First-principles data

We ran r²SCAN+rVV10 on LiTl2U2S6 (C2/m) and found that its ρ is 6.00 g/cm3.

We ran r2SCAN on Hf2 Sc6 Zr1 (No. 187) and found that its ρ is 5.48 g/cm3.